Simulation summary

r2SCAN gives intermetallic ScNi6In6 [#71] an enthalpy of formation of -0.24 eV per atom.
r2SCAN gives Na4Pa3NbN8 [R-3m] an enthalpy of formation of -1.28 eV per atom.